DFT results

formula, method, result
"P-doped a-Ti0.50Si0.50/Si contact (sample 6, dopant on Si site 1 in the film, coordination 2 Ti + 4 Si)", "r2SCAN (our DFT code, on VASP's structure)", segregation energy from the bulk -0.53 eV; shift of the electron barrier -0.106 eV
"Ga substituting for Si in plane 2 (site 2, 4 Si neighbors) at the a-Ti0.33Si0.67/Si interface, sample 4", HSE06 + spin-orbit coupling, segregation energy from the bulk -0.69 eV; shift of the electron barrier 0.474 eV
"Ga for Ge in plane 4 (site 3, with 1 Ge and 3 Si as neighbours) at a contact of amorphous Ti0.50(Si,Ge)0.50 on Si0.5Ge0.5, sample 4", "HSE06 (VASP, unrelaxed, k points: 2)", segregation energy from the bulk -0.47 eV; shift of the electron barrier 0.679 eV
"Al substituting for Si in plane 3 (site 1, 4 Si neighbors) at the a-Ti0.50Si0.50/Si interface, sample 11", "r2SCAN (VASP, unrelaxed, k points: 4)", segregation energy from the bulk -0.62 eV; shift of the electron barrier 0.272 eV
"Sn for Si in plane 3 (site 1, with 4 Si as neighbours) at a contact of amorphous Ti0.50Si0.50 on Si, sample 17", HSE06 + spin-orbit coupling, segregation energy from the bulk 0.25 eV; shift of the electron barrier 0.025 eV
"substitutional As on the Ge site coordinated by 1 Ti and 3 Ge (site 3) in an amorphous Ti0.50(Si,Ge)0.50 contact layer on Si0.5Ge0.5 (sample 11)", "r2SCAN (VASP, unrelaxed)", segregation energy from the bulk -1.07 eV; shift of the electron barrier -0.096 eV
"Sn substituting for Si in plane 5 (site 1, 4 Si neighbors) at the a-Mo0.33Si0.67/Si interface, sample 3", "r2SCAN (VASP, relaxed, force limit: 0.01, spin orbit: False)", segregation energy from the bulk 0.07 eV; shift of the electron barrier -0.024 eV; volume added by the dopant 7.33 Å³
"B substituting for Si in atomic layer 1 of the interface between amorphous Ti0.50Si0.50 and Si (site 3, coordinated by 3 Ti and 3 Si, sample 23)", HSE06 + spin-orbit coupling, segregation energy from the bulk -0.72 eV; shift of the electron barrier 0.112 eV
"P substituting for Si in atomic layer 2 of the interface between amorphous Zr0.50Si0.50 and Si (site 2, coordinated by 1 Zr and 4 Si, sample 2)", "r2SCAN (VASP, unrelaxed)", segregation energy from the bulk -0.48 eV; shift of the electron barrier -0.254 eV
"P_i in the a-Ti0.50(Si,Ge)0.50 layer of a contact to Si0.5Ge0.5 (site 1, coordination 1 Ti + 2 Ge + 4 Si, sample 14)", HSE06 + spin-orbit coupling, segregation energy from the bulk 0.8 eV; shift of the electron barrier 0.014 eV
"Se substituting for Si in atomic layer 1 of the interface between amorphous Ti0.50Si0.50 and Si (site 3, coordinated by 6 Ti and 2 Si, sample 11)", HSE06 + spin-orbit coupling, segregation energy from the bulk -2.15 eV; shift of the electron barrier -0.041 eV
"In for Ge in the film (site 15, with 5 Ti, 2 Ge and 2 Si as neighbours) at a contact of amorphous Ti0.50(Si,Ge)0.50 on Si0.5Ge0.5, wide sample 4", "HSE06 (VASP, unrelaxed, spin orbit: False)", segregation energy from the bulk -0.47 eV; shift of the electron barrier 0.01 eV
"Sb-doped a-Ti0.33(Si,Ge)0.67/Si0.5Ge0.5 contact (sample 2, dopant on Ge site 4 in plane 1, next to 2 Ti, 2 Ge and 1 Si)", HSE06 + spin-orbit coupling, segregation energy from the bulk -1.37 eV; shift of the electron barrier -0.265 eV
"S substituting for Si in atomic layer 1 of the interface between amorphous Hf0.50Si0.50 and Si (site 1, coordinated by 1 Hf and 4 Si, sample 4)", HSE06 + spin-orbit coupling, segregation energy from the bulk -1.87 eV; shift of the electron barrier 0.02 eV
"Sb-doped a-Ti0.50Si0.50/Si contact (sample 3, dopant on Si site 4 in the film, coordination 7 Ti + 3 Si)", HSE06 + spin-orbit coupling, segregation energy from the bulk 0.51 eV; shift of the electron barrier 0.01 eV
"B-on-Ge defect in atomic layer 4 (site 3, next to 3 Ge and 1 Si atoms) of the Si0.5Ge0.5/amorphous Ti0.50(Si,Ge)0.50 junction, sample 3", "r2SCAN (VASP, unrelaxed, k points: 4)", segregation energy from the bulk -0.15 eV; shift of the electron barrier 0.539 eV
"sample 3 of Si0.5Ge0.5 contacted by amorphous Ti0.50(Si,Ge)0.50 with the Si atom at site 1 of plane 3 (adjacent to 2 Ge and 2 Si) replaced by Al", HSE06 + spin-orbit coupling, segregation energy from the bulk -0.71 eV; shift of the electron barrier 0.242 eV
"As for Si in the film (site 13, with 6 Ti and 2 Si as neighbours) at a contact of amorphous Ti0.50Si0.50 on Si, sample 6", "r2SCAN (our DFT code, on VASP's structure)", segregation energy from the bulk -0.71 eV; shift of the electron barrier 0.014 eV
"C for Si in plane 1 (site 1, with 1 Ti, 1 Ge and 3 Si as neighbours) at a contact of amorphous Ti0.50(Si,Ge)0.50 on Si0.5Ge0.5, sample 17", HSE06 + spin-orbit coupling, segregation energy from the bulk -0.63 eV; shift of the electron barrier 0.240 eV
"S replacing Ge on the amorphous side of the Ti0.50(Si,Ge)0.50/Si0.5Ge0.5 contact (site 24 of wide sample 6, 7-fold Ti coordination)", HSE06 + spin-orbit coupling, segregation energy from the bulk -3.21 eV; shift of the electron barrier -0.024 eV
"P for Si in plane 2 (site 1, with 4 Si as neighbours) at a contact of amorphous Ni0.50Si0.50 on Si, sample 3", HSE06 + spin-orbit coupling, segregation energy from the bulk -1.16 eV; shift of the electron barrier -0.654 eV
"In substituting for Si in atomic layer 2 of the interface between amorphous Ti0.50Si0.50 and Si (site 4, coordinated by 1 Ti and 4 Si, sample 15)", HSE06 + spin-orbit coupling, segregation energy from the bulk -1.33 eV; shift of the electron barrier 0.122 eV
"sample 4 of Si0.5Ge0.5 contacted by amorphous Ti0.33(Si,Ge)0.67 with the Si atom at site 1 of plane 5 (adjacent to 1 Ge and 3 Si) replaced by Se", "r2SCAN (VASP, unrelaxed, k points: 4)", segregation energy from the bulk -0.32 eV; shift of the electron barrier -0.562 eV
interstitial carbon occupying a film void with no near neighbours (site 1) in model 4 of the amorphous Ti0.33Si0.67-on-silicon contact, "r2SCAN (VASP, relaxed, force limit: 0.025)", segregation energy from the bulk 0.87 eV; shift of the electron barrier -0.097 eV; volume added by the dopant -4.26 Å³